DFT results

- ordered BeAl$_{0.5}$Ga$_{0.5}$SiP$_3$ (P1): MACE-MPA-0 (machine-learned potential) ΔE$_f$ -0.4 eV/atom
- AgSb2Br12 (P-1): rVV10 ΔE$_f$ -0.6 eV/atom
- ScCu$_5$Sb (P4/mmm): r2SCAN ΔE$_f$ 0.1 eV/atom
- MgCd$_2$Sc$_6$Al$_3$ (C2/m): PBEsol ΔE$_f$ -0.4 eV/atom
- Mo$_3$Ru$_4$Zn (R$\bar{3}$m): r2SCAN ΔE$_f$ 0.1 eV/atom
- CdMnTe$_2$ (Cm): MACE-MPA-0+D3(BJ) (machine-learned potential) ΔE$_f$ -0.2 eV/atom
- Mg2Pb3SnS6 (P3m1): LDA (remark: doubtful: it includes the strain energy of another functional's geometry) ΔE$_f$ -1.0 eV/atom
- TaIrSi (Pnma): r²SCAN+SOC ΔE$_f$ -0.9 eV/atom
- Ni4FeRu (Pmmm): PBEsol ΔE$_f$ 0.0 eV/atom
- Al$_7$N$_5$As$_2$ (R3m): LDA (remark: doubtful: it includes the strain energy of another functional's geometry) ΔE$_f$ -1.2 eV/atom
- NbGeAs (P4/nmm): SevenNet-l3i5 (machine-learned potential) ΔE$_f$ -0.5 eV/atom
- MgSn2Se3 (C2/m), C2/m order: PBEsol ΔE$_f$ -0.7 eV/atom
- ordered Mg$_{0.5}$Cd$_{0.5}$S$_{0.75}$Se$_{0.25}$ (R$\bar{3}$m): LDA (remark: doubtful: it includes the strain energy of another functional's geometry) ΔE$_f$ -1.1 eV/atom
- LaH$_2$Cl (R$\bar{3}$m): RPA@r²SCAN ΔE$_f$ -1.3 eV/atom
- CaNiCl$_4$ (I4/mcm): MACE-MPA-0 (machine-learned potential) ΔE$_f$ -1.5 eV/atom
- AlB3N2P2 (Pmm2): HSE06 (remark: doubtful: it includes the strain energy of another functional's geometry) ΔE$_f$ -0.3 eV/atom